Simulation summary

Calculations on a single Pt adatom at a square-microfacet (A-type) step on the Zn(0001) surface with DFT-PBEsol (remark: the same calculation in r2SCAN+rVV10 missed its lab check on barriers; the adatom is metastable, as it's lower once it enters or rearranges the surface; probably depends on the cell's size) yield an energy barrier for hops parallel to the step, at its lower edge of 0.153 eV. Calculations on the gas-phase addition Mo((CH3)3CN)2Cl2 + Si2H6 → Mo(SiH3NC(CH3)3)((CH3)3CN)(SiH3)Cl2 with transition-state theory with Eckart tunneling on ωB97M-V//ωB97X-D3(BJ) (remark: not checked against measurements; may be far slower at low pressure) yield a log10 rate constant (cm3 molecule-1 s-1, 100 °C, high-P limit) of -31.0, a log10 rate constant (cm3 molecule-1 s-1, 200 °C, high-P limit) of -27.8, a log10 rate constant (cm3 molecule-1 s-1, 300 °C, high-P limit) of -25.6 and a log10 rate constant (cm3 molecule-1 s-1, 400 °C, high-P limit) of -24.1. With DFT-r2SCAN, we obtain for Sn-substituted AlP (F-43m, 1.56% Sn occupancy on the Al site, 3.8×10²⁰ cm⁻³) (periodic dopants in charge state q = 0, undoped lattice parameters from r2SCAN, w/o SOC) (remark: the same calculation in HSE06 missed its lab check) a calculated Eg(charged) − Eg(neutral) for the undoped host with as many extra electrons in jellium of -0.005 eV, an optical effective mass for the same electron doping modelled by a uniform neutralising background instead of dopants of 0.386 m_0 and a Drude plasma frequency of the pristine host with the same electron concentration and a uniform compensating background of 1.16 eV. Calculations on a Ga atom (bonded to 5 O; 3.64 Å from the defect) at an O vacancy holding one H (charge +1; as H on metal; the missing O was bonded to 2 Ga and 1 Zn; nearest metals Ga at 1.7 Å, Ga at 2.2 Å, Zn at 2.7 Å, Ga at 2.9 Å and Ga at 3.5 Å) in amorphous In-Ga-Zn-O (In:Ga:Zn = 1:4:1) with DFT-r2SCAN (remark: not checked against measurements; a learned potential made the glass; without the cell's charged background, about 0.2 eV higher per unit of positive charge; with the core hole its sign may differ) yield a ΔEB(Ga 1s, initial state) with respect to the pristine-film Ga average of 0.28 eV and an initial-state ΔBE(Ga 1s) vs. the same atom without the defect of 0.04 eV. With CCSD(T)//ωB97X-D3(BJ), we obtain for gaseous NiCl2(NHMe2) (name: dichloro(dimethylamine)nickel) (remark: not checked against measurements; a ground state's spin is unsure) an adiabatic ionisation potential (AIP) for forming the cation as weakly bound fragments of 9.62 eV. With rev-vdW-DF2, we obtain for the band of the wag of GeH2 bonded to Ge and Si (mixed with the twist of GeH2 bonded to Ge and Si; bend of SiH bonded to three Si; one mode per cell) at the reacting site after the step Ge2H6(g) → Ge2H5* + H* (at the two atoms of one dimer (bare Si and bare Si)) on otherwise hydrogen-saturated 2×1 silicon (001) surface (cell area 2.4 nm²) (remark: the product may have lower forms) a wave number (harmonic) of 588 cm-1. With HSE06 ΔSCF on r2SCAN+rVV10 geometries, we obtain for a Sn atom (bonded to 4 N, and to O of the surface) of intact adsorbed Sn(NMe2)4 on dried amorphous SiO2, with strained, exposed Si and 1.4 free OH per nm² (coverage 0.69 per nm²) (remark: its lab check passed, but had no case like this; one small patch, and a learned potential made the glass; the surface is metastable, as it has a lower form; its calibration, in a metal, may not carry over) a Sn 3d5/2 core-level binding energy (CLBE, from the surface's pre-adsorption vacuum level, aligned to one measured peak) of 493.03 eV. With r2SCAN+rVV10, we obtain for Ru_6 on single-layer MoTe₂ (most favorable stacked or standing-up configuration) (remark: its magnetic state differs between methods) a minimum intra-cluster Ru-Ru bond length of 2.45 Å, a shortest distance to a surface Te atom of 2.50 Å, a Bader net charge on the supported cluster (positive = electron-deficient) of -0.13 e, a μ_spin(cluster), Hirshfeld of 8.7 Bohr magnetons and an adhesion energy relative to the free cluster frozen in its supported geometry (positive = bound) of 5.93 eV.